We ran r²SCAN+rVV10 on Na/1H-MoSe₂ free-standing monolayer with one Se2 double vacancy, both Se atoms of a column removed (one Na atom) (relaxed adsorption geometry) and found that its Q_B(Na) is 0.88 e, its Hirshfeld-partitioned spin magnetization on Na is 0.00 Bohr magnetons, its total spin moment of the cell is 1 Bohr magnetons and its shortest sodium–molybdenum distance is 3.29 Å.
We ran r²SCAN+rVV10 on the band of the bend of NH bonded to Al and Hf (mixed with the symmetric N-C stretch of CH3 bonded to N; the higher in wavenumber of 2 such; one mode per cell) at the reacting site after the step N-H* + Hf(NMe2)4 → N-Hf(NMe2)3* + HNMe2 on saturated AlN(101̄0) with one Al–NH₂ bond per topmost Al and one N–H bond per topmost N (0.9 nm² surface cell) (remark: not checked against measurements; noisy force constants; the product may have lower forms) and found that its surface-normal component of the infrared intensity per cell is 69 km/mol.
When gaseous RuBr4 (name: ruthenium tetrabromide) is calculated with r²SCAN-D4//ωB97X-D3(BJ), the ΔE_elec(triplet − singlet) is 0.21 eV and the E_elec(quintet) − E_elec(singlet) is 0.02 eV.
We ran HSE06 on the (C_O–N_O) defect complex in α-alumina (charge +1, spin 1, about C1 symmetry, nucleus: Al with 5 O at 1.86 to 1.99 Å and 1 C at 2.02 Å, 2.02 Å from the atom with the most spin) (remark: the ground state is unsure; the isotropic part lacks core polarization) and found that its ²⁷Al isotropic hyperfine coupling constant is 63.7 MHz and its ²⁷Al dipolar hyperfine coupling b (A_∥ = a_iso + 2b) is 7.25 MHz.